Computed values

Task: estimate the GGA-PBEsol result for CaAl2Si2 (space group P63/mmc) (remark: without LO-TO splitting).
Answer: top zone-centre optical mode 385 cm^-1

Q: What does GGA-PBEsol give for AlGa2PAs2 (space group #119) (ε = +3% along [100], all other strain components zero) (remark: without LO-TO splitting)?
A: The top zone-centre optical mode is 373 cm^-1.

Task: estimate the SevenNet-0 (machine-learned potential) result for BaSi4O9 (space group #188).
Answer: heat of formation -2.88 eV/atom

Q: What does GGA-PBEsol give for Sr3VO4 (space group #13)?
A: The K0 is 107 GPa.